DD-RSH-CAM run on cubic MgZn3Se4 (space group P-43m, #215), Zr(Zn) center, alloy with ordered site occupancies finished: ZPL (h⁺ capture at q = +1) = 1.72 eV, lattice reorganization energy λ (h⁺ capture, initial q = +1) = 0.40 eV, average vibrational quantum for hole capture by a center of charge +1 = 27 meV, lower bound to the Huang-Rhys S factor for hole capture at a centre in charge state +1 = 14.8, classical barrier height Eb for nonradiative h⁺ capture at q = +1 = 1.08 eV, Eem (radiative h⁺ capture, initial charge +1) = 1.32 eV
DD-RSH-CAM run on tetragonal InAlP2 (space group P-4m2, #115), As(i) center (remark: a lower state may be missing; this method missed its lab check on levels) finished: ZPL (h⁺ capture at q = 0) = 1.23 eV, lattice reorganization energy λ (h⁺ capture, initial q = 0) = 0.92 eV
HSE06 run on triclinic Ge4Se3S (space group P-1, #2), Co(i) center, alloy with ordered site occupancies (remark: a lower state may be missing; a charge may not be stable; this method missed its lab check on levels) finished: ZPL (h⁺ capture at q = 0) = 1.11 eV, lattice reorganization energy λ (h⁺ capture, initial q = 0) = 0.52 eV, average vibrational quantum for hole capture by a center of charge 0 = 14 meV, lower bound to the Huang-Rhys S factor for hole capture at a centre in charge state 0 = 38.6, classical barrier height Eb for nonradiative h⁺ capture at q = 0 = 0.16 eV, Eem (radiative h⁺ capture, initial charge 0) = 0.58 eV
DD-RSH-CAM run on rhombohedral BaTiO3, Rh(Ba) center finished: ZPL (h⁺ capture at q = 0) = 2.77 eV, lattice reorganization energy λ (h⁺ capture, initial q = 0) = 2.15 eV, average vibrational quantum for hole capture by a center of charge 0 = 41 meV, classical barrier height Eb for nonradiative h⁺ capture at q = 0 = 0.05 eV